crystal	space group	system	method	remark	calculated widest band gap in the vicinity of the Fermi level [eV]	calculated E_gap (HOMO-LUMO) [eV]	observed
MgAl2O4	R3m	Ge substituting for Al (6-fold site), 25% Ge	r2SCAN+rVV10	-	2.767	0.000	-
LiScO2	I41/amd	neutral O vacancy, 32-atom cell	HSE03	-	3.310	1.643	-
Bi2FeAlO6	R3	-	DFT-PBEsol	doubtful	0.770	0.770	-
orthorhombic Cl4 Mn1 Na2	Pbam	-	DFT-PBEsol	-	1.821	1.821	-
trigonal Al3 As1 P2	P3m1	Ga-for-Al substitution (next to 4 P), 1 in 12	DFT-HSE06	-	2.081	2.081	-
ST12 germanium	-	-	B3LYP	-	1.400	1.400	-
orthorhombic Ge1 O8 Sn3	Immm	-	DFT (LDA)	-	0.912	0.912	-
gamma-triphosphorus pentanitride	-	Si-for-P substitution (4-fold site), 8.33% Si	DFT-PBE	-	2.602	0.000	P3N5 (amorphous): optical gap = 5.1 eV (film, approximate value)